Computed values

SnPb2HgSeTe3 [Pm] by DFT-LDA => formation enthalpy -0.3 eV per atom
TiRuO4 [Cmmm], Ta substituting for Ti, 1 in 4 by r²SCAN (remark: doubtful: it includes the strain energy of another functional's geometry) => ΔE<sub>sub</sub> 0.0 eV
Ga2Se2S [P1] by GGA-PBE => mean separation ⟨d⟩ between sulfur and its 2 closest neighbors 2.377 angstrom
MgAl<sub>5</sub>, slab model of the (010) surface, roughly 7 Å in thickness, a {110} face of the cubic parent, outermost aluminum substituted with silicon by GGA-PBEsol => density of electronic states g(E) within roughly 0.2 eV on either side of the Fermi level 0.361 states/eV per atom
monoclinic InScO<sub>3</sub> [No. 12], (100)-oriented surface, film 11.5 angstroms in thickness by DFT-LDA => E<sub>vac</sub> − E<sub>CBM</sub> 4.3 eV
cubic KI [No. 221], (110)-oriented surface, film 15.4 angstroms in thickness by GGA-PBE => mean nearest-neighbour (NN) spacing 3.714 angstrom, film thickness measured between the outermost atomic centers 12.36 angstrom, minimum interatomic distance 3.654 angstrom
orthorhombic AuGa [No. 62], (100)-oriented surface, film 12.4 angstroms in thickness by GGA-PBE => mean nearest-neighbour (NN) spacing 2.649 angstrom, film thickness measured between the outermost atomic centers 11.43 angstrom, minimum interatomic distance 2.630 angstrom
α-LiAlO<sub>2</sub> [No. 166], (11-20)-oriented surface, film 7.1 angstroms in thickness by GGA-PBE => mean nearest-neighbour (NN) spacing 1.876 angstrom, film thickness measured between the outermost atomic centers 5.652 angstrom, minimum interatomic distance 1.771 angstrom
tetragonal SiSe<sub>2</sub> [No. 122], (110)-oriented surface, film 12.1 angstroms in thickness by PBE+D3 => theoretical band-gap energy 1.9 eV; vs expt.: bulk SiSe2 (phase not stated): band gap 2.4 eV
ω-Zr [No. 191], substitutional Ti impurity (Ti<sub>Zr</sub>) (11-fold site), dopant: Ti, 2.78% by DFT-LDA => density of electronic states g(E) within roughly 0.4 eV on either side of the Fermi level 1.052 states/eV per atom
Rh2SiGe [Pmc21], (010) surface, 12.9 Å film by GGA-PBE (remark: doubtful: it includes the strain energy of another functional's geometry) => surface energy γ 2.1 J/m2
wurtzite InSb, (10-10)-oriented surface, film 16.2 angstroms in thickness by PET-MAD-S 1.6 (machine-learned potential) => surface energy γ 0.4 J/m2
tetragonal AgO [No. 131], neutral C in an interstitial position (C<sub>i</sub>), 32-atom supercell by r²SCAN => density of electronic states g(E) within roughly 0.4 eV on either side of the Fermi level 0.410 states/eV per atom
Si3C [P-4m2], P substituting for Si (next to 2 C), 16.7% P by GFN1-xTB (tight binding) => density of electronic states g(E) within roughly 0.4 eV on either side of the Fermi level 0.339 states/eV per atom
tetragonal RuCuAl<sub>4</sub> [No. 129], substitutional Mn on the Ru site (Mn<sub>Ru</sub>), 1 in every 4 substituted by r²SCAN (remark: doubtful) => ΔE<sub>sub</sub> 1.4 eV
hexagonal NbWSe<sub>4</sub> [No. 187] by optB88-vdW => density of electronic states g(E) within roughly 0.4 eV on either side of the Fermi level 0.414 states/eV per atom